First-principles data

Compound  Space group  System  Functional  Remark  Result
calcium copper oxide (CaCu<sub>2</sub>O<sub>2</sub>)  P4<sub>1</sub>2<sub>1</sub>2, #92  temperature: 300, mass of: Ca, mass: 137.3  Boltzmann equation in the hybrid HSE06, with Ca's mass set to 137.3  -  direction-averaged lattice thermal conductivity κ<sub>lat</sub> at 300 K from the HSE06 phonon BTE with one element's atomic mass altered 3.48 W m-1 K-1; largest principal value of the HSE06 BTE lattice thermal conductivity tensor at 300 K after mass substitution on one element 3.88 W m-1 K-1; smallest principal value of the HSE06 BTE lattice thermal conductivity tensor at 300 K with the mass of one element artificially altered 3.29 W m-1 K-1; HSE06 BTE anisotropy factor of κ<sub>lat</sub> (max/min over directions) at T = 300 K with the mass of one atomic species changed 1.18; mean lattice thermal conductivity κ<sub>l</sub> at 300 K from HSE06 Boltzmann transport, with all elements monoisotopic and one assigned a different mass 3.53 W m-1 K-1; average fractional linewidth Γ/ω at T = 300 K from the HSE06 phonon BTE with a fictitious mass for one atomic species 1.56 %
BaGa(BO<sub>3</sub>)F<sub>2</sub>  P6<sub>3</sub>/m, #176  temperature: 300, mass of: Ba, mass: 23.0  Boltzmann equation in the hybrid HSE06, with Ba's mass set to 23  -  direction-averaged lattice thermal conductivity κ<sub>lat</sub> at 300 K from the HSE06 phonon BTE with one element's atomic mass altered 2.17 W m-1 K-1; largest principal value of the HSE06 BTE lattice thermal conductivity tensor at 300 K after mass substitution on one element 2.21 W m-1 K-1; smallest principal value of the HSE06 BTE lattice thermal conductivity tensor at 300 K with the mass of one element artificially altered 2.10 W m-1 K-1; HSE06 BTE anisotropy factor of κ<sub>lat</sub> (max/min over directions) at T = 300 K with the mass of one atomic species changed 1.05; mean lattice thermal conductivity κ<sub>l</sub> at 300 K from HSE06 Boltzmann transport, with all elements monoisotopic and one assigned a different mass 2.19 W m-1 K-1; average fractional linewidth Γ/ω at T = 300 K from the HSE06 phonon BTE with a fictitious mass for one atomic species 4.47 %
monoclinic aluminum niobate  -  temperature: 300, mass of: Al, mass: 114.8  Boltzmann equation in the hybrid HSE06, with Al's mass set to 114.8  -  direction-averaged lattice thermal conductivity κ<sub>lat</sub> at 300 K from the HSE06 phonon BTE with one element's atomic mass altered 13.73 W m-1 K-1; largest principal value of the HSE06 BTE lattice thermal conductivity tensor at 300 K after mass substitution on one element 16.07 W m-1 K-1; smallest principal value of the HSE06 BTE lattice thermal conductivity tensor at 300 K with the mass of one element artificially altered 11.73 W m-1 K-1; HSE06 BTE anisotropy factor of κ<sub>lat</sub> (max/min over directions) at T = 300 K with the mass of one atomic species changed 1.37; mean lattice thermal conductivity κ<sub>l</sub> at 300 K from HSE06 Boltzmann transport, with all elements monoisotopic and one assigned a different mass 13.74 W m-1 K-1; average fractional linewidth Γ/ω at T = 300 K from the HSE06 phonon BTE with a fictitious mass for one atomic species 1.40 %
Mg<sub>2</sub>SnGeN<sub>4</sub>  Pc, #7  temperature: 300, grain: 20, mass of: Ge, mass: 24.3  Boltzmann equation in the hybrid HSE06, with Ge's mass set to 24.3  -  direction-averaged lattice thermal conductivity κ<sub>lat</sub> at 300 K from the HSE06 phonon BTE with one element's atomic mass altered 43.18 W m-1 K-1; largest principal value of the HSE06 BTE lattice thermal conductivity tensor at 300 K after mass substitution on one element 44.75 W m-1 K-1; smallest principal value of the HSE06 BTE lattice thermal conductivity tensor at 300 K with the mass of one element artificially altered 42.09 W m-1 K-1; HSE06 BTE anisotropy factor of κ<sub>lat</sub> (max/min over directions) at T = 300 K with the mass of one atomic species changed 1.06; mean lattice thermal conductivity κ<sub>l</sub> at 300 K from HSE06 Boltzmann transport, with all elements monoisotopic and one assigned a different mass 46.46 W m-1 K-1; average fractional linewidth Γ/ω at T = 300 K from the HSE06 phonon BTE with a fictitious mass for one atomic species 0.39 %
Lu3Au3Bi4  I-43d  temperature: 300, mass of: Lu, mass: 150.4  Boltzmann equation in the hybrid HSE06, with Lu's mass set to 150.4  -  direction-averaged lattice thermal conductivity κ<sub>lat</sub> at 300 K from the HSE06 phonon BTE with one element's atomic mass altered 0.89 W m-1 K-1; largest principal value of the HSE06 BTE lattice thermal conductivity tensor at 300 K after mass substitution on one element 0.89 W m-1 K-1; smallest principal value of the HSE06 BTE lattice thermal conductivity tensor at 300 K with the mass of one element artificially altered 0.89 W m-1 K-1; HSE06 BTE anisotropy factor of κ<sub>lat</sub> (max/min over directions) at T = 300 K with the mass of one atomic species changed 1.00; mean lattice thermal conductivity κ<sub>l</sub> at 300 K from HSE06 Boltzmann transport, with all elements monoisotopic and one assigned a different mass 0.89 W m-1 K-1; average fractional linewidth Γ/ω at T = 300 K from the HSE06 phonon BTE with a fictitious mass for one atomic species 2.19 %
calcium manganese tin oxide (Ca<sub>2</sub>MnSnO<sub>6</sub>)  P2<sub>1</sub>/c, #14  temperature: 300, mass of: Sn, mass: 47.9  Boltzmann equation in the hybrid HSE06, with Sn's mass set to 47.9  without scattering by spins  direction-averaged lattice thermal conductivity κ<sub>lat</sub> at 300 K from the HSE06 phonon BTE with one element's atomic mass altered 7.26 W m-1 K-1; largest principal value of the HSE06 BTE lattice thermal conductivity tensor at 300 K after mass substitution on one element 8.04 W m-1 K-1; smallest principal value of the HSE06 BTE lattice thermal conductivity tensor at 300 K with the mass of one element artificially altered 6.83 W m-1 K-1; HSE06 BTE anisotropy factor of κ<sub>lat</sub> (max/min over directions) at T = 300 K with the mass of one atomic species changed 1.18; mean lattice thermal conductivity κ<sub>l</sub> at 300 K from HSE06 Boltzmann transport, with all elements monoisotopic and one assigned a different mass 7.29 W m-1 K-1; a-axis phonon thermal conductivity κ<sub>ph</sub> at T = 300 K from HSE06 Boltzmann transport with one element's mass artificially changed 6.98 W m-1 K-1
CoPt3O6  Cmmm  temperature: 300, mass of: O, mass: 64.0  Boltzmann equation in the hybrid HSE06, with O's mass set to 64  without scattering by spins  direction-averaged lattice thermal conductivity κ<sub>lat</sub> at 300 K from the HSE06 phonon BTE with one element's atomic mass altered 19.63 W m-1 K-1; largest principal value of the HSE06 BTE lattice thermal conductivity tensor at 300 K after mass substitution on one element 27.18 W m-1 K-1; smallest principal value of the HSE06 BTE lattice thermal conductivity tensor at 300 K with the mass of one element artificially altered 13.05 W m-1 K-1; HSE06 BTE anisotropy factor of κ<sub>lat</sub> (max/min over directions) at T = 300 K with the mass of one atomic species changed 2.08; mean lattice thermal conductivity κ<sub>l</sub> at 300 K from HSE06 Boltzmann transport, with all elements monoisotopic and one assigned a different mass 19.77 W m-1 K-1; a-axis phonon thermal conductivity κ<sub>ph</sub> at T = 300 K from HSE06 Boltzmann transport with one element's mass artificially changed 18.64 W m-1 K-1
sodium copper oxide (NaCu<sub>3</sub>O<sub>2</sub>)  Ibam, #72  temperature: 300, mass of: Na, mass: 133.0  Boltzmann equation in the hybrid HSE06, with Na's mass set to 133  -  direction-averaged lattice thermal conductivity κ<sub>lat</sub> at 300 K from the HSE06 phonon BTE with one element's atomic mass altered 4.27 W m-1 K-1; largest principal value of the HSE06 BTE lattice thermal conductivity tensor at 300 K after mass substitution on one element 4.96 W m-1 K-1; smallest principal value of the HSE06 BTE lattice thermal conductivity tensor at 300 K with the mass of one element artificially altered 3.15 W m-1 K-1; HSE06 BTE anisotropy factor of κ<sub>lat</sub> (max/min over directions) at T = 300 K with the mass of one atomic species changed 1.57; mean lattice thermal conductivity κ<sub>l</sub> at 300 K from HSE06 Boltzmann transport, with all elements monoisotopic and one assigned a different mass 4.30 W m-1 K-1; average fractional linewidth Γ/ω at T = 300 K from the HSE06 phonon BTE with a fictitious mass for one atomic species 1.73 %
Mg<sub>2</sub>InSbO<sub>6</sub>  R3, #146  temperature: 300, mass of: Mg, mass: 118.0  Boltzmann equation in the hybrid HSE06, with Mg's mass set to 118  -  direction-averaged lattice thermal conductivity κ<sub>lat</sub> at 300 K from the HSE06 phonon BTE with one element's atomic mass altered 9.94 W m-1 K-1; largest principal value of the HSE06 BTE lattice thermal conductivity tensor at 300 K after mass substitution on one element 10.17 W m-1 K-1; smallest principal value of the HSE06 BTE lattice thermal conductivity tensor at 300 K with the mass of one element artificially altered 9.82 W m-1 K-1; HSE06 BTE anisotropy factor of κ<sub>lat</sub> (max/min over directions) at T = 300 K with the mass of one atomic species changed 1.04; mean lattice thermal conductivity κ<sub>l</sub> at 300 K from HSE06 Boltzmann transport, with all elements monoisotopic and one assigned a different mass 10.15 W m-1 K-1; average fractional linewidth Γ/ω at T = 300 K from the HSE06 phonon BTE with a fictitious mass for one atomic species 1.66 %
SNGS  P321, #150  temperature: 300, mass of: Sr, mass: 23.0  Boltzmann equation in the hybrid HSE06, with Sr's mass set to 23  -  direction-averaged lattice thermal conductivity κ<sub>lat</sub> at 300 K from the HSE06 phonon BTE with one element's atomic mass altered 2.02 W m-1 K-1; largest principal value of the HSE06 BTE lattice thermal conductivity tensor at 300 K after mass substitution on one element 2.40 W m-1 K-1; smallest principal value of the HSE06 BTE lattice thermal conductivity tensor at 300 K with the mass of one element artificially altered 1.83 W m-1 K-1; HSE06 BTE anisotropy factor of κ<sub>lat</sub> (max/min over directions) at T = 300 K with the mass of one atomic species changed 1.31; mean lattice thermal conductivity κ<sub>l</sub> at 300 K from HSE06 Boltzmann transport, with all elements monoisotopic and one assigned a different mass 2.03 W m-1 K-1; average fractional linewidth Γ/ω at T = 300 K from the HSE06 phonon BTE with a fictitious mass for one atomic species 3.04 %
barium tin oxide (BaSn<sub>2</sub>O<sub>5</sub>)  Pbam, #55  temperature: 300, mass of: O, mass: 32.3  Boltzmann equation in the hybrid HSE06, with O's mass set to 32.3  -  direction-averaged lattice thermal conductivity κ<sub>lat</sub> at 300 K from the HSE06 phonon BTE with one element's atomic mass altered 5.91 W m-1 K-1; largest principal value of the HSE06 BTE lattice thermal conductivity tensor at 300 K after mass substitution on one element 6.75 W m-1 K-1; smallest principal value of the HSE06 BTE lattice thermal conductivity tensor at 300 K with the mass of one element artificially altered 4.52 W m-1 K-1; HSE06 BTE anisotropy factor of κ<sub>lat</sub> (max/min over directions) at T = 300 K with the mass of one atomic species changed 1.50; mean lattice thermal conductivity κ<sub>l</sub> at 300 K from HSE06 Boltzmann transport, with all elements monoisotopic and one assigned a different mass 5.99 W m-1 K-1; average fractional linewidth Γ/ω at T = 300 K from the HSE06 phonon BTE with a fictitious mass for one atomic species 1.28 %
GaAlO3  Pna21  temperature: 300, mass of: Ga, mass: 27.0  Boltzmann equation in the hybrid HSE06, with Ga's mass set to 27  -  direction-averaged lattice thermal conductivity κ<sub>lat</sub> at 300 K from the HSE06 phonon BTE with one element's atomic mass altered 5.82 W m-1 K-1; largest principal value of the HSE06 BTE lattice thermal conductivity tensor at 300 K after mass substitution on one element 6.78 W m-1 K-1; smallest principal value of the HSE06 BTE lattice thermal conductivity tensor at 300 K with the mass of one element artificially altered 5.34 W m-1 K-1; HSE06 BTE anisotropy factor of κ<sub>lat</sub> (max/min over directions) at T = 300 K with the mass of one atomic species changed 1.27; mean lattice thermal conductivity κ<sub>l</sub> at 300 K from HSE06 Boltzmann transport, with all elements monoisotopic and one assigned a different mass 5.87 W m-1 K-1; average fractional linewidth Γ/ω at T = 300 K from the HSE06 phonon BTE with a fictitious mass for one atomic species 1.75 %
ZnInGaO4  R3m  temperature: 300, grain: 20, mass of: In, mass: 175.0  Boltzmann equation in the hybrid HSE06, with In's mass set to 175  -  direction-averaged lattice thermal conductivity κ<sub>lat</sub> at 300 K from the HSE06 phonon BTE with one element's atomic mass altered 20.46 W m-1 K-1; largest principal value of the HSE06 BTE lattice thermal conductivity tensor at 300 K after mass substitution on one element 22.38 W m-1 K-1; smallest principal value of the HSE06 BTE lattice thermal conductivity tensor at 300 K with the mass of one element artificially altered 16.62 W m-1 K-1; HSE06 BTE anisotropy factor of κ<sub>lat</sub> (max/min over directions) at T = 300 K with the mass of one atomic species changed 1.35; mean lattice thermal conductivity κ<sub>l</sub> at 300 K from HSE06 Boltzmann transport, with all elements monoisotopic and one assigned a different mass 20.77 W m-1 K-1; average fractional linewidth Γ/ω at T = 300 K from the HSE06 phonon BTE with a fictitious mass for one atomic species 1.41 %
YCuOSe  P4/nmm  temperature: 300, mass of: Cu, mass: 16.0  Boltzmann equation in the hybrid HSE06, with Cu's mass set to 16  -  direction-averaged lattice thermal conductivity κ<sub>lat</sub> at 300 K from the HSE06 phonon BTE with one element's atomic mass altered 3.98 W m-1 K-1; largest principal value of the HSE06 BTE lattice thermal conductivity tensor at 300 K after mass substitution on one element 5.12 W m-1 K-1; smallest principal value of the HSE06 BTE lattice thermal conductivity tensor at 300 K with the mass of one element artificially altered 1.71 W m-1 K-1; HSE06 BTE anisotropy factor of κ<sub>lat</sub> (max/min over directions) at T = 300 K with the mass of one atomic species changed 2.99; mean lattice thermal conductivity κ<sub>l</sub> at 300 K from HSE06 Boltzmann transport, with all elements monoisotopic and one assigned a different mass 4.00 W m-1 K-1; average fractional linewidth Γ/ω at T = 300 K from the HSE06 phonon BTE with a fictitious mass for one atomic species 4.57 %
cesium nickel iron fluoride (CsNiFeF<sub>6</sub>)  Imma, #74  temperature: 300, mass of: Cs, mass: 12.0  Boltzmann equation in the hybrid HSE06, with Cs's mass set to 12  without scattering by spins  direction-averaged lattice thermal conductivity κ<sub>lat</sub> at 300 K from the HSE06 phonon BTE with one element's atomic mass altered 1.97 W m-1 K-1; largest principal value of the HSE06 BTE lattice thermal conductivity tensor at 300 K after mass substitution on one element 2.09 W m-1 K-1; smallest principal value of the HSE06 BTE lattice thermal conductivity tensor at 300 K with the mass of one element artificially altered 1.90 W m-1 K-1; HSE06 BTE anisotropy factor of κ<sub>lat</sub> (max/min over directions) at T = 300 K with the mass of one atomic species changed 1.10; mean lattice thermal conductivity κ<sub>l</sub> at 300 K from HSE06 Boltzmann transport, with all elements monoisotopic and one assigned a different mass 1.97 W m-1 K-1; a-axis phonon thermal conductivity κ<sub>ph</sub> at T = 300 K from HSE06 Boltzmann transport with one element's mass artificially changed 1.91 W m-1 K-1
Gd2HgO4  C2/m  temperature: 300, mass of: Hg, mass: 50.0  Boltzmann equation in the hybrid HSE06, with Hg's mass set to 50  without scattering by spins  direction-averaged lattice thermal conductivity κ<sub>lat</sub> at 300 K from the HSE06 phonon BTE with one element's atomic mass altered 4.96 W m-1 K-1; largest principal value of the HSE06 BTE lattice thermal conductivity tensor at 300 K after mass substitution on one element 5.73 W m-1 K-1; smallest principal value of the HSE06 BTE lattice thermal conductivity tensor at 300 K with the mass of one element artificially altered 4.10 W m-1 K-1; HSE06 BTE anisotropy factor of κ<sub>lat</sub> (max/min over directions) at T = 300 K with the mass of one atomic species changed 1.40; mean lattice thermal conductivity κ<sub>l</sub> at 300 K from HSE06 Boltzmann transport, with all elements monoisotopic and one assigned a different mass 4.98 W m-1 K-1; a-axis phonon thermal conductivity κ<sub>ph</sub> at T = 300 K from HSE06 Boltzmann transport with one element's mass artificially changed 4.98 W m-1 K-1